{"formula": "gaseous TaO(OH)(OtBu)2⁻", "case": "doublet, in loosely held pieces, anion of: bis(tert-butoxo)(hydroxo)oxotantalum", "xc": "ωB97X-D3(BJ)", "remark": "the ion is at best metastable", "shortest Ta–O distance [Å]": 1.774}